Simulation summary

Q: What does harmonic transition-state theory on optB88-vdW//rev-vdW-DF2 give for the reaction HCOOH* → CHOH* + O* on Mo(321) (remark: the same calculation in rev-vdW-DF2 missed its lab check on barriers)?
A: The log10 of the forward rate constant in s⁻¹ (200 °C) is 8.9, the log10 of the forward rate constant in s⁻¹ (300 °C) is 9.6, the log10 of the forward rate constant in s⁻¹ (400 °C) is 10.0, the log10 of the backward rate constant in s⁻¹ (300 °C, per site at unit coverages) is -0.3 and the log10 of the reaction probability per collision from the gas (300 °C) is 0.0.